Compound & Symmetry & Case & Functional & Remark & Result & experiment \\
\hline
wurtzite AlN & P63mc & (10-10) surface, 10.8 Å film & HSE06@PBE & - & calculated band gap 3.9 eV & bulk AlN (P63mc): band gap 6.1 eV \\
MgCd₂Hg₃S₆ & Cm, monoclinic & neutral mercury vacancy (V_{Hg}) (site 1 of 2), 36-atom cell & AM05 & - & maximum site-projected spin moment 0.000 Bohr magnetons & - \\
1T'-MoTe₂ & - & two-dimensional crystal, 2 layers & rev-vdW-DF2 & - & DOS within ~0.2 eV of EF 0.320 states/eV per atom & - \\
zinc-blende SiGe (110) surface & - & 21.5 Å film, hydrogen-capped & HSE06@PBE & - & IP 4.8 eV & - \\
K₂TaNbO₆ & P4mm, tetragonal & neutral oxygen vacancy (V_{O}) (next to 1 Ta), 30-atom cell & DFT-PBE & doubtful: the moment doesn't fit the electron count, so bands are partly filled on this k-mesh & net μ_spin per cell 0.930 Bohr magnetons; maximum site-projected spin moment 0.159 Bohr magnetons & - \\
SnGeSi₄ & P2₁, monoclinic & neutral tin vacancy (V_{Sn}), 24-atom cell, from the pure elements & DFT-PBE & doubtful: it includes the strain energy of another functional's geometry & E_form 3.0 eV & - \\
zinc-blende CdTe (110) surface & - & 11.7 Å film & revPBE & - & IP 5.2 eV & ionisation energy 5.78 eV ((110) face, photothreshold) \\
Ni₃RuGeSi & Pmn2₁, orthorhombic & - & DFT-PBEsol & - & ρ_calc 8.954 g cm⁻³; average nearest-neighbor distance 2.327 angstrom; a-axis length 3.707 angstrom; b lattice parameter 5.255 angstrom; cell length c 7.194 angstrom; avg. distance from Ni to its 13 NNs 2.601 angstrom & - \\
Ta₂Nb₂CN₃ & C2/m, monoclinic & - & DFT-PBE & - & DOS within ~0.2 eV of EF 0.303 states/eV per atom & - \\
chalcopyrite CuGaSe₂ & - & - & PBE+D3(BJ) & - & calculated minimum direct band gap 0.159 eV & band gap 1.68 eV (bulk) \\
NbVN₂ (112̄0) surface & P3m1, trigonal & 6.1 Å film & DFT-PBEsol & doubtful: the gap is so narrow that the bands may be crossed or inverted & calculated minimum direct band gap 0.147 eV & - \\
SrCu2Sb2 & P4/nmm & (100) surface, 6.8 Å film & DFT-r2SCAN & doubtful & DOS within ~0.2 eV of EF 0.401 states/eV per atom & - \\
ScInAl₂O₆ & R3, rhombohedral & - & DFT-PBE & - & E_form -2.7 eV atom⁻¹ & - \\
rhombohedral Sb (112̄0) surface & R3̄m, rhombohedral & 6.6 Å film & revPBE+D3(BJ) & - & conduction band minimum below the vacuum level 4.1 eV & - \\
IrO2 & P42/mnm & (001) surface, 7.9 Å film & MACE-MPA-0 (machine-learned potential) & - & γ_surf 2.2 J m-2 & - \\
Bi₂Sb₂S₃Te₃ & Cm, monoclinic & - & PBE+D3(BJ) & - & average electron effective mass 0.14 m_e & - \\